First-principles data

Crystal	System	Functional	Remark	Forward-rate isotope ratio, H over D, at T = 125 °C	Forward-rate isotope ratio, H over D, at T = 400 °C	Reverse H/D kinetic isotope effect at 125 °C	Reverse H/D kinetic isotope effect at 400 °C
vacant O site near the junction of SiO2 with the (001) surface of Si	5.9 Å into the amorphous SiO2 from interface 1, total charge +1, reaction: Si-H-Si → Si-Si + H on a nearby anion	r2SCAN + harmonic transition-state theory	one path at one site in one model; only H's modes are counted; no tunnelling; not checked against measurements	2.1	1.7	4.1	2.4
near-interface Si dangling bond with three C neighbours at nitrided SiO2 on the (0001) and (000-1) faces of 4H-SiC	0.7 Å into the 4H-SiC from interface 1, the Si face, (0001), of 4H-SiC against nitrided SiO2, total charge 0, reaction: Si• + HCl → Si-Cl + H	r2SCAN + harmonic transition-state theory	one path at one site in one model; only H's modes are counted, with one too many at the saddle; no tunnelling; not checked against measurements	1.8	1.3	0.7	0.9